DFT results

When the (11-20) surface of CuCrSe2 (R3m) (5.5 Å film) is calculated with r²SCAN (remark: doubtful: it includes the strain energy of another functional's geometry), the surface energy γ is 0.60 J m⁻².